First-principles data

Q: What does rev-vdW-DF2//r2SCAN+rVV10 give for the reaction GeH3* → GeH2* + H* (decomposition of an adsorbed fragment; the group's H moves to a surface Si atom that is three or more bonds from its site, and its Ge atom bonds to a surface Si atom that is two bonds from its site) at the two atoms of one dimer (Si-GeH3 and Si-H) on otherwise clean silicon (001) surface with 2×1 periodicity and a single carbon atom immediately below the reaction site (2.36 nm² cell) (remark: r2SCAN+rVV10 missed its lab check on barriers; other bonds change too)?
A: The activation barrier is 0.69 eV and the activation energy for the back reaction is 2.13 eV.

Task: estimate the LAK on r2SCAN geometries result for an O atom (bonded to 3 In and 1 Zn; 2.61 Å from the defect) at an O vacancy holding two H (charge 0; as two H on metals; the missing O was bonded to 4 In and 1 Zn; nearest metals Zn at 1.7 Å, In at 2.4 Å, In at 2.6 Å, In at 2.7 Å and In at 2.7 Å) in a-InZnO (In:Zn = 5:1) (remark: such values missed their lab check; a learned potential made the glass).
Answer: ¹⁷O C_Q -2.40 MHz

Q: What does DFT (r2SCAN) give for Mg2Rh5GeB2 (P4/mbm) (r2SCAN structure)?
A: The a-axis ρ₀λ figure of merit in the constant-mean-free-path approximation is 35.7 ×10⁻¹⁶ Ω m², the resistivity–mean free path product for transport along c, constant-λ approximation is 22.0 ×10⁻¹⁶ Ω m² and the resistivity × mean free path (constant MFP, based on direction-averaged conductivity) is 29.6 ×10⁻¹⁶ Ω m².

Q: What does r2SCAN-D4//ωB97X-D3(BJ) give for the reaction SiHF2I(g) + e⁻ → SiHF2⁺(g) + I⁻(g) + e⁻ (remark: not checked against measurements)?
A: The thermodynamic energy threshold E_thr at 0 K is 8.81 eV.

Task: estimate the r2SCAN+rVV10 with HSE06 band edges result for H on Sb's site in zinc-blende GaSb (F-43m) (remark: an unsure finite-size correction; spin-orbit coupling matters here, and is left out).
Answer: transition level (0/2−) above Ev 0.37 eV and transition level (0/2−) below Ec 0.51 eV

Task: estimate the DFT (r2SCAN) result for random fcc Au0.917Pt0.083 alloy with an intrinsic stacking fault on (111) (without segregation) (remark: this method missed its lab check).
Answer: SFE 50.7 mJ/m²

Q: What does r2SCAN + Boltzmann transport give for Al-terminated θ-CuAl2(110) with one adsorbed Al atom per cell (cut with its top layer 1.35 Å above the next (Al) layer, termination variant 1, 163 Å² surface cell) (remark: this method missed its lab check on pure metals)?
A: The diffuse scattering fraction 1 - p (0 for specular scattering) is 0.481, the direction-averaged (ρ − ρ_bulk)·d per surface of a thick film is 6.29 μΩ cm nm, the resistivity size-effect coefficient per surface, Δρ × t, thick-film limit, transport along [001] is 5.40 μΩ cm nm, the resistivity size-effect coefficient per surface, Δρ × t, thick-film limit, transport along [1-10] is 7.19 μΩ cm nm, the diffuse scattering cross section per defect is 15.4 Å² and the ρt (defective) − ρt (clean), scaled to an areal defect density of 1 nm⁻² is 2.01 μΩ cm nm.

Q: What does r2SCAN with spin–orbit coupling + Boltzmann transport with a constant mean free path give for RbTe2O6 (Fd-3m) (r2SCAN structure) (remark: the same calculation in r2SCAN missed its lab check; its Fermi surface is small, so slight doping could change this greatly; the mean Hall coefficient's sign depends on the scattering that is assumed)?
A: The low-field ordinary Hall constant at 295 K (positive if hole-like) is 45.8 ×10⁻¹⁰ m³/C.

Q: What does DFT (r2SCAN) give for gallium(III) nitride (GaN) (P63mc) (wurtzite structure, in biaxial tension in (10-10), equal strains in the plane, free along its normal) (remark: past the first instability in r2SCAN)?
A: The lowest vibrational frequency of a small supercell biaxially strained by 14% (rigid translations removed, imaginary shown as negative) is 2.83 THz.

Task: estimate the DFT (r2SCAN) result for (111) cleavage through a layer of substitutional Zn on Si sites in elemental silicon (Si) (Fd-3m) (1.95 Zn per nm² or 1 per 4 primitive cells of the plane, neutral cell, cut between atomic planes 2.36 Å apart, with Zn on the relaxed surface after cleaving) (remark: may depend on the slab's thickness; may be a surface state).
Answer: E_vac − E_HOMO for the surface with Zn 4.88 eV

Task: estimate the DFT (r2SCAN) result for Ta-site Cu in amorphous TaC (mean over sites) (remark: a learned potential made the glass).
Answer: Bader partial charge of copper 0.29 e, Bader region volume of the Cu atom 12.4 Å³, Cu magnetic moment 0.0 μB and separation of the copper atom from its closest neighbor 2.06 angstrom

Task: estimate the RPBE//r2SCAN+rVV10 result for H-covered Pt(111) at a coverage of 5.0 H atoms/nm², starting from the clean surface (0.80 nm² cell) (remark: r2SCAN+rVV10 missed its lab check on level shifts; r2SCAN+rVV10's magnetism here may be an artefact).
Answer: Φ 5.34 eV and change in work function from the unmodified surface -0.16 eV

Task: estimate the r2SCAN+rVV10//rev-vdW-DF2 result for an adlayer of C atoms on Mo/Si-terminated t-MoSi2(110) (1.25 nm² cell) (remark: not checked against measurements; the surface itself rearranges; may be far too high, as forms that rebuild the surface were set aside).
Answer: average formation energy per adsorbate at a coverage of 8.8 nm⁻², relative to gas-phase CH4 and H2 2.47 eV

Task: estimate the r2SCAN on HSE06 geometries result for a vacancy of Si in beta-Si3N4 (P63/m) (charge 0, spin 1, about Cs symmetry, nucleus: N with 3 Si at 1.74 Å, 2.79 Å from the atom with the most spin, mean of 2 alike) (remark: in a test radical the isotropic part was over 25% off the all-electron value).
Answer: ¹⁴N isotropic hyperfine coupling constant 2.30 MHz and b(¹⁴N) in A∥ = a + 2b 1.04 MHz

Q: What does transition-state theory on rev-vdW-DF2//r2SCAN+rVV10 give for the reaction O-H* + Mo(NtBu)2(NMe2)2 → O-Mo(NtBu)2(NMe2)* + HNMe2 (Mo(NtBu)2(NMe2)2 = bis(tert-butylimido)bis(dimethylamido)molybdenum) on amorphous MoO3 with 4.1 OH/nm² (model of the native oxide on Mo) (1.46 nm² cell, gas at 10 Pa) (remark: this method missed its lab check on sticking probabilities; an upper limit; no saddle was found; one patch of a glass that a learned potential made)?
A: The lg of the reactive collision probability at the surface at 250 °C is 0.0.

Q: What does DFT (r2SCAN) give for the (311) surface of MgAl2O4 (Fd-3m) (spinel structure, 14.6 Å slab, relaxed in the 1×1 cell, a cut that shares one atomic plane's atoms between the two sides, with O outermost on both sides, on one of the slab's two faces, for the O atom 0.28 Å below the outermost atom) (remark: may depend on the slab's thickness)?
A: The outward displacement from the ideal bulk position is -0.07 angstrom, the lateral atomic relaxation from the bulk-truncated position is 0.07 angstrom, the QTAIM atomic charge is -1.65 e and the minimum O-Al distance is 1.828 angstrom.